{"formula": "CaHfS3", "sg": "Pnma", "xc": "r²SCAN+D3", "theoretical density [g/cm^3]": 4.86, "formation energy ΔEcp relative to the most competing phases [meV atom⁻¹]": 17}